Computed values

Calculations on a C atom (in C2H6HfO2; bonded to 3 H and O; C-O 1.43 Å) of the adsorbed product of the step O-H* + O-Hf(OMe)3* → (O)2Hf(OMe)2* + MeOH (earlier: Hf(OMe)4 monomer binds at O-H and loses OMe as MeOH) on OH-terminated m-HfO$_{2}$(-111) (terminal OH: 2.3 nm⁻², bridging OH: 2.3 nm⁻²) (adsorbed at an areal density of 0.76/nm²) with HSE06 ΔSCF on r2SCAN+rVV10 geometries (remark: not checked against measurements; the product may have lower forms) yield an E$_{b}$(C 1s) − E$_{b}$(1s of C bonded to 3 H and O in gaseous Hf(OMe)4) of -1.09 eV.
With r2SCAN ΔSCF on r2SCAN+rVV10 geometries, we obtain for a C atom (bonded to 3 H and Al) of intact adsorbed AlMe3 on Ru(0001) with one hcp-bound O atom per four top-layer Ru atoms (2×2 periodicity) (adsorbed at an areal density of 0.99/nm²) (remark: not checked against measurements; partly dissociated, with a bond stretched by over 18%; at best metastable, as a reacted form is lower) a C 1s binding energy plus the adsorbate-free surface's work function, minus the 1s binding energy of C bonded to 3 H and Al in gaseous AlMe3 of -0.91 eV, an initial-state part of the C 1s shift (relative to C bonded to 3 H and Al in gaseous AlMe3, after adding the adsorbate-free surface's work function) of 0.83 eV and a final-state (screening) part of the C 1s shift (relative to C bonded to 3 H and Al in gaseous AlMe3, after adding the adsorbate-free surface's work function) of -1.74 eV.
Calculations on a C atom (in C7H9O2Si; bonded to H and 2 C; one of 5 alike) of the adsorbed product of the step O-SiPh(OMe)2* + H2O → O-SiPh(OH)(OMe)* + MeOH (earlier: SiPh(OMe)3 binds at O-H and loses OMe as MeOH) on α-cristobalite SiO2(101) with 4.9 single silanols per nm² (coverage 0.61 per nm²) with r2SCAN ΔSCF on r2SCAN+rVV10 geometries (remark: not checked against measurements; the product may have lower forms) yield a core-level C 1s binding-energy shift (relative to C bonded to H and 2 C in gaseous SiPh(OMe)3, 1.39 and 1.40 Å from its heavy neighbours) of 0.16 eV, an initial-state part of the C 1s shift (relative to C bonded to H and 2 C in gaseous SiPh(OMe)3, 1.39 and 1.40 Å from its heavy neighbours) of 0.55 eV and a final-state (screening) part of the C 1s shift (relative to C bonded to H and 2 C in gaseous SiPh(OMe)3, 1.39 and 1.40 Å from its heavy neighbours) of -0.39 eV.
Calculations on a C atom (bonded to 2 C and O) of intact adsorbed hexafluoroacetylacetone (enol) on bare Si(100), with buckled dimers (p(2×2)) (coverage 0.85 per nm²) with PBEsol ΔSCF on r2SCAN+rVV10 geometries (remark: not checked against measurements; less sure, as electrons probably drifted into a level that the hole pulls down) yield a ΔE$_{B}$(C 1s) vs. C bonded to O and 2 C in Hhfac(g) (heavy-neighbor distances 1.23, 1.43 and 1.54 Å) of -2.74 eV.
With HSE06 ΔSCF on r2SCAN+rVV10 geometries, we obtain for a C atom (in C2F3O2; bonded to 3 F and C) of reacted CF3COOH (split into C2F3O2 (on Al) and H (on O)) on amorphous Al2O3 with 7.2 OH per nm² (coverage 0.90 per nm²) (remark: not checked against measurements; one small patch, and a learned potential made the glass; the surface is metastable, as it has a lower form; other products may be lower) a ΔBE(C 1s) vs. C bonded to 3 F and C in CF$_{3}$COOH(g) of -1.35 eV.
With PBEsol ΔSCF on r2SCAN+rVV10 geometries, we obtain for a C atom (bonded to H, 2 C and Hf; one of 5 alike) of intact adsorbed HfCp(NMe2)3 on O(2×1)/Mo(110) with threefold-hollow adsorption at θ_O = 0.5 (adsorbed at an areal density of 0.89/nm²) (remark: not checked against measurements; at best metastable, as a reacted form is lower; the hole is probably overscreened in this small cell; a charge-transfer final state, so the main line may lie higher) a core-level C 1s binding-energy shift (relative to C bonded to H, 2 C and Hf in gaseous HfCp(NMe2)3, after adding the adsorbate-free surface's work function) of 0.22 eV.
Calculations on a C atom (bonded to O and 2 C, and to Ir of the surface; C-O 1.40 Å, C-C 1.49 to 1.51 Å, C-surface Ir 2.18 Å) of intact adsorbed acetylacetone (enol) on bare Ir(111) surface (adsorbed at an areal density of 0.98/nm²) with RPBE ΔSCF on r2SCAN+rVV10 geometries (remark: not checked against measurements) yield a core-level C 1s binding-energy shift (relative to C bonded to O and 2 C in gaseous Hacac, 1.25, 1.43 and 1.50 Å from its heavy neighbours, after adding the adsorbate-free surface's work function) of -2.12 eV.